Calculated properties

Within HSE06 on r2SCAN+rVV10 geometries, vacancy-compensated Be-doped wurtzite Al$_{0.67}$Sc$_{0.33}$N (Be on 6.25% of cation sites, vacancies on 2.08% of N sites) (stress-free, one quasi-random Al29Sc16Be3N47 cell, uniform polarization reversal through the layered hexagonal structure) (remark: not checked against measurements) is found to have a polarization reversal barrier of 101.4 meV per formula unit.
wz-AlN with a cation-site Y concentration of 16.7% ((0001) film at -1% biaxial strain, one quasi-random Al40Y8N48 cell, uniform polarization reversal through the layered hexagonal structure) was studied in r²SCAN (remark: not checked against measurements), where its polarization reversal barrier equals 466.6 meV per formula unit and its ΔE between final and initial polarization states, E$_{final}$ − E$_{initial}$, with dopants kept on their original sites equals 6.2 meV per formula unit.
Within GGA-PBEsol, wz-Al$_{0.75}$Sc$_{0.25}$N with a cation-site Y concentration of 4.17% (stress-free, one quasi-random Al34Sc12Y2N48 cell, uniform polarization reversal through the layered hexagonal structure) (remark: not checked against measurements) is found to have a polarization reversal barrier of 93.6 meV per formula unit and a ΔE between final and initial polarization states, E$_{final}$ − E$_{initial}$, with dopants kept on their original sites of 6.5 meV per formula unit.
Within HSE06 on r2SCAN+rVV10 geometries, wurtzite GaN with Nd on 8.33% of the cation sites (stress-free, one quasi-random Ga44Nd4N48 cell, uniform polarization reversal through the layered hexagonal structure) (remark: not checked against measurements) is found to have a polarization reversal barrier of 431.3 meV per formula unit.